YRu2Ga3 [#191]; PBEsol; heat of formation -0.45 eV per atom